Simulation summary

| Crystal | Space group | Case | Theory | Remark | Result |
|---|---|---|---|---|---|
| PdCuAl$_2$ | Fm$\bar{3}$m | $\mathrm{Co_{Pd}}$, site fraction 1/8 | DFT (r2SCAN) | - | density of states N(E) averaged over approximately E$_F$ ± 0.4 eV 0.230 states/eV per atom |
| Pt$_3$Te$_8$ | R$\bar{3}$ | (0001) facet, film 10.8 angstroms in thickness | HISS | - | calculated band gap 0.00 eV |
| CdI$_3$ | C2 | neutral $\mathrm{v_{I}}$ (site 1 of 4), 32 atoms/cell | DD-r²SCANH | - | calculated maximum bandgap in the neighbourhood of the Fermi energy 1.649 eV; calculated energy separation between the highest filled and lowest empty states 0.412 eV; total spin moment per cell 1 μB; maximum local spin moment 0.222 μB |
| Ti$_3$VC$_2$P$_2$ | P3m1 | $\mathrm{Nb_{V}}$, site fraction 1/4 | BEEF-vdW | - | density of states N(E) averaged over approximately E$_F$ ± 0.4 eV 0.463 states/eV per atom |
| Sn$_7$SiGe$_8$ | Cm | neutral $\mathrm{v_{Ge}}$ (site 8 of 8), supercell size: 48 atoms, reference: pure elements | DFT (r2SCAN) | doubtful: a label or description may not fit the structure that was computed | formation energy 0.37 eV |
| BaLaCuS$_3$ | Pnma | - | hybrid DFT (HSE06) | - | calculated maximum bandgap in the neighbourhood of the Fermi energy 1.965 eV; calculated energy separation between the highest filled and lowest empty states 1.965 eV |
| D022 TaAl$_3$ | - | $\mathrm{Re_{Ta}}$, site fraction 1/9 | DFT (PBEsol) | - | density of states N(E) averaged over approximately E$_F$ ± 0.4 eV 0.257 states/eV per atom |
| FeCoPd2P2 | P-4m2 | As substituting for P, 1 in 8 | mBEEF | - | density of states N(E) averaged over approximately E$_F$ ± 0.4 eV 0.552 states/eV per atom |
| CaRuAsF | P4/nmm | (100) facet, film 6.0 angstroms in thickness | PBEsol+DMFT | - | largest screened d-shell local moment in the paramagnetic phase 0.240 μB; largest instantaneous d-electron local moment 1.476 μB; effective mass enhancement 1.232 |
| TaRuCo$_2$ | I4/mmm | (100) facet, film 3.7 angstroms in thickness | DFT (r2SCAN) | doubtful | work function 4.16 eV |
| RbSrCl₃ (001) | Pnma | 11.4 Å slab | DFT (r2SCAN) | - | ⟨d$_{NN}$⟩ 2.926 Å; film thickness t from the outermost nuclear positions 10.07 Å; minimum interatomic distance 2.775 Å |
| TiMo$_3$S$_7$Se | Pm | neutral $\mathrm{v_{Mo}}$ (next to 4 S and 2 Se), supercell size: 24 atoms, reference: pure elements | PET-OMat-S (machine-learned potential) | doubtful: it includes the strain energy of another functional's geometry | formation energy 5.65 eV |